Computed values

1. V2TiMoO8 in Cmm2, (100) surface, 9.7 Å film: HSE06 (remark: doubtful: it includes the strain energy of another functional's geometry) surface energy σ 0.6 J m⁻²
2. Rb2MgCl2Br2 in I4/mmm, (001) surface, 8.4 Å film: HSEsol (remark: doubtful: it includes the strain energy of another functional's geometry) surface energy σ 0.1 J m⁻²
3. Ca2MnO4 in Pbam, (010) surface, 4.6 Å film: HSE06 surface energy σ 1.7 J m⁻²
4. LaSeO3F (100) in P-1, 9.2 Å slab: TM (remark: doubtful: it includes the strain energy of another functional's geometry) surface energy σ 0.4 J m⁻²
5. Ba2Ca2SbBiS in I4mm, (100) surface, 13.0 Å film: mBEEF (remark: doubtful: it includes the strain energy of another functional's geometry) surface energy σ 0.6 J m⁻²
6. BiAlO3 (001) in Pcca, 19.6 Å slab: PBEsol surface energy σ 1.5 J m⁻²
7. Rb2KOCl (110) in Cmcm, 7.9 Å slab: r2SCAN surface energy σ 0.3 J m⁻²
8. Hf3TiP4 (11-20) in P3m1, 5.4 Å slab: PBEsol surface energy σ 2.0 J m⁻²